Simulation summary

When cyclo[CCCHCHCH] adsorbed on Mo/N-terminated β-Mo2N(001) is calculated with rev-vdW-DF2, the sum of net atomic Bader charges over the adsorbate is -1.16 e, the ΔΦ_ads at an area of 1.08 nm² per adsorbate is -0.01 eV and the highest harmonic vibrational frequency of the adsorbate is 3102 cm⁻¹. When Mo(110) with adsorbed SiHF2 is calculated with rev-vdW-DF2, the sum of net atomic Bader charges over the adsorbate is -0.56 e, the ΔΦ_ads at an area of 1.12 nm² per adsorbate is 0.34 eV and the highest harmonic vibrational frequency of the adsorbate is 1442 cm⁻¹. When H2 adsorbed on Rh(111) precovered with 2.5 acac per nm² (1.57 nm² cell, acac: acetylacetonate) is calculated with rev-vdW-DF2, the sum of net atomic Bader charges over the adsorbate is 0.04 e, the adsorption-induced work function shift Δφ is -0.04 eV and the highest harmonic vibrational frequency of the adsorbate is 2482 cm⁻¹. We ran r2SCAN+rVV10 on CO2 precursor or reactant on a dried a-SiO2 film surface with strained, exposed Si and 1.4 free OH/nm² (molecular adsorbate, areal density 0.69 nm⁻²) (remark: one small patch, and a learned potential made the glass; the surface is metastable, as it has a lower form; at best metastable, as a reacted form is lower in r2SCAN+rVV10) and found that its adsorbate charge state from Bader charge analysis (net charge, electron gain negative) is -0.01 e and its VL shift upon adsorption is -0.02 eV. We ran rev-vdW-DF2 on Ni(111) with adsorbed CH3C(CH)CH3 and found that its sum of net atomic Bader charges over the adsorbate is -0.33 e, its ΔΦ_ads at an area of 0.85 nm² per adsorbate is -0.86 eV and its highest harmonic vibrational frequency of the adsorbate is 3002 cm⁻¹. We ran r2SCAN+rVV10 on CH4 on Si0.5Ge0.5(100) where every dimer has OH on its Si atom and H on its Ge atom, these alternating sides along the row (molecular adsorbate, areal density 0.82 nm⁻²) (remark: one random arrangement of the alloy) and found that its adsorbate charge state from Bader charge analysis (net charge, electron gain negative) is 0.00 e and its VL shift upon adsorption is 0.03 eV. We ran r2SCAN+rVV10 on H2O adsorbed on single-layer MoS2 without a substrate (molecular adsorbate, areal density 0.72 nm⁻²) and found that its adsorbate charge state from Bader charge analysis (net charge, electron gain negative) is 0.00 e and its VL shift upon adsorption is 0.23 eV. We ran rev-vdW-DF2 on Ru(hfac)2(CO) adsorbed on Ru(0001) (hfac: hexafluoroacetylacetonate) and found that its sum of net atomic Bader charges over the adsorbate is -2.02 e, its ΔΦ_ads at an area of 1.59 nm² per adsorbate is 0.38 eV and its highest harmonic vibrational frequency of the adsorbate is 3063 cm⁻¹. We ran r2SCAN+rVV10 on adsorbed HI on bare Ir(111) (molecular adsorbate, areal density 0.98 nm⁻²) (remark: at best metastable, as a reacted form is lower in r2SCAN+rVV10) and found that its adsorbate charge state from Bader charge analysis (net charge, electron gain negative) is 0.25 e and its ΔWF on adsorption is -0.86 eV. We ran r2SCAN+rVV10 on CH2F2/hydroxylated m-ZrO2(-111), bridging OH density 4.5 nm⁻² (molecular adsorbate, areal density 0.75 nm⁻²) and found that its adsorbate charge state from Bader charge analysis (net charge, electron gain negative) is -0.02 e and its VL shift upon adsorption is -0.39 eV. When NH3 on β-Si3N4(0001) with 6.0 F and 6.0 NH per nm² (molecular adsorbate, areal density 0.67 nm⁻²) is calculated with r2SCAN+rVV10, the adsorbate charge state from Bader charge analysis (net charge, electron gain negative) is 0.03 e and the VL shift upon adsorption is -0.31 eV. We ran rev-vdW-DF2 on CH2NCH2 on Ni-terminated δ-Ni2Si(100), indexed with b < a < c and found that its sum of net atomic Bader charges over the adsorbate is -0.35 e, its ΔΦ_ads at an area of 1.05 nm² per adsorbate is -0.34 eV and its highest harmonic vibrational frequency of the adsorbate is 3033 cm⁻¹. We ran rev-vdW-DF2 on SiH3(ads) on PtSi(011) (b < a < c setting) with outermost Si layer and found that its sum of net atomic Bader charges over the adsorbate is 0.17 e, its ΔΦ_ads at an area of 1.58 nm² per adsorbate is -0.10 eV and its highest harmonic vibrational frequency of the adsorbate is 2163 cm⁻¹. We ran r2SCAN+rVV10 on iPrOH adsorbed on Si(100)-(2×1), with one Cl on each dimer atom (coverage 0.85 per nm², intact) and found that its adsorbate charge state from Bader charge analysis (net charge, electron gain negative) is 0.00 e and its VL shift upon adsorption is 0.20 eV. When N2 on clean monoclinic HfO2(-111) (molecular adsorbate, areal density 0.76 nm⁻²) is calculated with r2SCAN+rVV10, the adsorbate charge state from Bader charge analysis (net charge, electron gain negative) is 0.00 e and the VL shift upon adsorption is -0.18 eV. When WF6/CoSi2(111), clean surface, Si-Co-Si trilayer termination (molecular adsorbate, areal density 0.91 nm⁻²) is calculated with r2SCAN+rVV10 (remark: at best metastable, as a reacted form is lower in r2SCAN+rVV10), the adsorbate charge state from Bader charge analysis (net charge, electron gain negative) is -0.13 e and the ΔWF on adsorption is 0.20 eV. When CoCp2 adsorbed on hydroxylated α-Al2O3(0001), with 15.3 bridging OH per nm² (molecular adsorbate, areal density 0.73 nm⁻²) is calculated with r2SCAN+rVV10, the adsorbate charge state from Bader charge analysis (net charge, electron gain negative) is 0.00 e, the VL shift upon adsorption is 0.10 eV and the size of the Hirshfeld-partitioned spin moment on the adsorbed species is 0.99 Bohr magnetons. We ran rev-vdW-DF2 on Al(CH3CH(CH2)CH3)3 adsorbed on Al-terminated θ-CuAl2(001) precovered with 21.9 Cu per nm² (surface cell area 1.83 nm²) (remark: the layer has a lower arrangement that the search missed; the layer is metastable) and found that its sum of net atomic Bader charges over the adsorbate is 0.16 e, its adsorption-induced work function shift Δφ is -0.46 eV and its highest harmonic vibrational frequency of the adsorbate is 3004 cm⁻¹. We ran r2SCAN+rVV10 on NH3 adsorbed on bare amorphous InGaZnO4 (coverage 0.86 per nm², intact) (remark: one small patch, and a learned potential made the glass) and found that its adsorbate charge state from Bader charge analysis (net charge, electron gain negative) is 0.13 e and its VL shift upon adsorption is -0.86 eV. We ran r2SCAN+rVV10 on Hf(NMe2)4 adsorbed on TiN(111), with a full layer of NH in the places of the next N (coverage 0.68 per nm², intact) (remark: an idealized termination) and found that its adsorbate charge state from Bader charge analysis (net charge, electron gain negative) is 0.02 e and its ΔWF on adsorption is 0.03 eV. When CH3C(CH3)N on the Ni/Si-terminated (111) surface of NiSi is calculated with rev-vdW-DF2, the sum of net atomic Bader charges over the adsorbate is -1.89 e, the ΔΦ_ads at an area of 1.16 nm² per adsorbate is -0.35 eV and the highest harmonic vibrational frequency of the adsorbate is 3008 cm⁻¹. When Pt(MeCp)Me3 adsorbed on hydroxylated bixbyite Y2O3(111), with 3.1 bridging OH per nm² (coverage 0.52 per nm², intact) is calculated with r2SCAN+rVV10, the adsorbate charge state from Bader charge analysis (net charge, electron gain negative) is -0.04 e and the VL shift upon adsorption is 0.02 eV. When CH3N(CH3)CH(O)CHN(CH3)CH3 adsorbed on Co(0001) is calculated with rev-vdW-DF2, the sum of net atomic Bader charges over the adsorbate is -0.76 e, the ΔΦ_ads at an area of 0.85 nm² per adsorbate is -1.71 eV and the highest harmonic vibrational frequency of the adsorbate is 3037 cm⁻¹. When W(110) with adsorbed CN is calculated with rev-vdW-DF2, the sum of net atomic Bader charges over the adsorbate is -1.49 e, the ΔΦ_ads at an area of 1.14 nm² per adsorbate is 0.05 eV and the highest harmonic vibrational frequency of the adsorbate is 1269 cm⁻¹.